DFT results

Formula; Space group; Functional; Quadrupole coupling size (Bi) [MHz]; Highest NQR line (Bi) [MHz]
BiCl6Na2Rb; R3, No. 146; r2SCAN+rVV10; 41.9; 6.98